First-principles data

bare Ru(0001) surface, reaction Hf(NEtMe)4 → C12H31HfN4* + H* (by C-H scission; Hf(NEtMe)4 = tetrakis(ethylmethylamido)hafnium) at a full inhibitor layer of acetylacetone (enol) (bound by Hacac → C5H7O2* + ½ H2; 2.5 per nm²), less one molecule per cell,, 1.57 nm² cell, gas at 10 Pa; transition-state theory on r2SCAN+rVV10 (remark: not checked against measurements; with estimated vibrations); log10 of the attempt frequency for reaction from the adsorbed state in s⁻¹ at 250 °C: 9.7; log10 k_fwd (k_fwd in s⁻¹, adsorbed reactant) at 250 °C: 4.0
LuMo6Se8 Chevrel phase, r2SCAN structure; PBEsol + Boltzmann transport with a constant mean free path (remark: not checked against measurements); three-axis-averaged transverse orbital Δρ/ρ(0) at Bℓ = 100 T nm (ℓ the mean free path): 1.8 %; three-axis-averaged transverse orbital Δρ/ρ(0) at Bℓ = 1000 T nm (ℓ the mean free path): 45 %; three-axis-averaged longitudinal orbital magnetoresistance at Bλ = 100 T·nm: 0.80 %; three-axis-averaged longitudinal orbital magnetoresistance at Bλ = 1000 T·nm: 28 %
β-Si3N4(0001) with 6.0 NH2 and 6.0 NH per nm², F atom (in a molecule with no bond to the surface; bonded to H; accepting an H bond from N, donating an H bond to N) of intact adsorbed HF, coverage 0.67 per nm²; PBEsol ΔSCF on r2SCAN+rVV10 geometries (remark: its lab check passed, but had no case like this); F 1s BE (vs. E_vac of the adsorbate-free surface, one-point calibration to experiment): 688.93 eV
FE-phase ZrO2 (Pca21) with [La] = 6.25% of cation sites, compensating [V_O] = 1.56% of O sites and the dopants filling consecutive cation c-planes one by one, stress-free, Zr30La2O63 cell, uniform polarization reversal with the polar and spacer layers swapping roles; HSE06 on r2SCAN+rVV10 geometries; calculated band-gap energy (at the transition state): 5.1 eV
Al0.75Sc0.25N (wurtzite), Ga content 8.33% of cation sites, stress-free, one quasi-random Al32Sc12Ga4N48 cell; r2SCAN+rVV10; cell volume per cation: 22.62 Å³; c/a lattice parameter ratio: 1.559; u_avg (wurtzite internal parameter): 0.3895
amorphous In-Ga-Zn-O (In:Ga:Zn = 1:3:6), 42 Zn atoms, defect-free, quenched sample 3; r2SCAN with semicore states (remark: such values missed their lab check; a learned potential made the glass); mean absolute ⁶⁷Zn NQCC (C_Q) over all Zn nuclei: 25.3 MHz; mean zinc-67 quadrupolar coupling magnitude C_Q for the 36 atoms with 4 oxygen nearest neighbours: 23.0 MHz; mean zinc-67 quadrupolar coupling magnitude C_Q for the 4 atoms with 5 oxygen nearest neighbours: 29.2 MHz
polar orthorhombic (Pca21) Hf0.5Zr0.5O2 with La on 6.25% of the cation sites and compensating vacancies on 1.56% of the O sites, clamped to the polar phase's (111) plane at +3% biaxial strain, in its own lowest orientation, one quasi-random Hf15Zr15La2O63 cell; r2SCAN+rVV10 (remark: not checked against measurements); total energy difference with respect to the Pca2_1 ferroelectric film: 0.0 meV per formula unit
α-cristobalite-type SiO2(101) with 4.9 CH3/nm² attached to surface silicon atoms, F atom (in F2N; bonded to N; one of 2 alike) of reacted NF3 (split into CH3F2N (with CH3 from the slab, with no bond to the surface) and F (on Si)), coverage 0.61 per nm²; PBEsol ΔSCF on r2SCAN+rVV10 geometries (remark: its lab check passed, but had no case like this; other products may be lower); F 1s BE (vs. E_vac of the adsorbate-free surface, one-point calibration to experiment): 691.97 eV
InGaZnO4 (P2/m), Zn on Ga's site, with its cations ordered, in its lowest form at each charge; HSEsol (remark: the supercell may bias an open shell's anisotropy; not checked against measurements); biaxial strain coefficient of the formation energy, (001) plane, tensile strain positive, charge state q = 0: -48 meV/%; ∂E_form/∂ε for [100] uniaxial loading with free lateral relaxation, tensile strain positive, charge 0: -15 meV/%
aqueous cleavage of the Si-N bond of SiF2-NH in the ring SiF2NH(SiH2NH)2 (a cluster model of silicon nitride) by HF with H3O⁺, 3 further explicit waters, etchant at 1 mol/L, its parts already together, associative path; ωB97M-V/C-PCM//B3LYP-D4 (remark: this method missed its lab check); Gibbs free energy of the reactant complex relative to the separated reactants at 25 °C: 28.1 kJ mol⁻¹; ΔG of the first intermediate (adduct) vs. separated reactants at 25 °C: 8.2 kJ mol⁻¹; G(TS2, 2 H transfers) − G(separated reactants) at 25 °C: 21.2 kJ mol⁻¹; Gibbs free energy change from the separated reactants to the second intermediate, an adduct, at 25 °C: -13.6 kJ mol⁻¹; Gibbs free energy change from the isolated reactants to transition state 3 (silicon–nitrogen bond scission) at 25 °C: -9.8 kJ mol⁻¹; G(product complex) − G(separated reactants) at 25 °C: -96.7 kJ mol⁻¹
initially bare CoSi2(111), ending in a Si-Co-Si trilayer, after adsorbing 12.8 F per nm², removal of one surface atom as CoF3(g), 1.10 nm² cell; r2SCAN+rVV10 (remark: not checked against measurements; a rebuilt layer, which a real surface needn't reach; an upper bound); energy of removal at the most favourable site found, using surface ligands where any are needed: 7.30 eV
IrAl (Pm-3m), free-standing (111) slab, 1.12 nm thick,, 13 atomic layers, both faces Al-terminated; RPBE on rescaled r2SCAN geometries; N(EF): 0.319 states/(eV atom)
bare Cu(111) surface, reaction [CH2O3S]H* + RuO4 → [CH2O3S]ORuO2(OH)* at a full inhibitor layer of methanesulfonic acid (bound by MeSO3H → CH3SO3* + ½ H2; 5.4 per nm²), 1.48 nm² cell, gas at 10 Pa; transition-state theory on optB88-vdW//r2SCAN+rVV10 (remark: not checked against measurements; an unconfirmed saddle; the adsorbed precursor is ionized, so this holds only at about one per cell; the reference layer relaxed to a lower form; with estimated vibrations); Arrhenius activation energy referenced to the adsorbed state at 250 °C: 1.47 eV; log10 k_fwd (k_fwd in s⁻¹, adsorbed reactant) at 250 °C: -2.6
amorphous ZrO2 on an amorphous Al2O3 substrate, Al atom (bonded to 4 O at 1.82 to 2.05 Å; 1.8 Å from the defect's centre; 0.1 Å into the amorphous Al2O3 from the interface) at an O vacancy (charge 0; 0.6 Å into the amorphous ZrO2 from the interface) in a stack; HSE06 (remark: one small model of the interface); q_IAO(Al) in the ground state: 0.95 e
solid C3H6Cl6Ge3 (SMILES [Cl][Ge]1([Cl])[CH2][Ge]([Cl])([Cl])[CH2][Ge]([Cl])([Cl])[CH2]1), molecular crystal, space group P-1, 2 formula units per primitive cell, hypothetical packing copied from the Si analogue; rev-vdW-DF2; ρ_calc: 2.503 g cm⁻³; lowest Γ-point optical phonon wavenumber: 34 cm-1
amorphous Al2O3 with 7.2 OH per nm², reaction O-H* + MoCl5 → O-MoCl4* + HCl at a full inhibitor layer of methanesulfonic acid (bound by MeSO3H + OH* → CH3SO3* + H2O; 3.6 per nm²), 1.11 nm² cell; HSE06-D3(BJ)//r2SCAN+rVV10 (remark: not checked against measurements; a surface atom is drawn up, over an unknown barrier; one patch of a glass that a learned potential made; other bonds change too; the slab has a lower form); reaction energy with the products still adsorbed, referenced to the separated reactants: -0.17 eV; ΔE_rxn (separated reactants → separated products): -0.83 eV